r2SCAN run on Zn2HgAsI3 [Pm, No. 6], +2.4% biaxial strain parallel to (010) finished: calculated direct band gap = 1.141 eV
PBEsol run on Cs2AuCdI [P4/nmm, No. 129], at p = 2 GPa finished: average volume per atom = 36.4 Å³/atom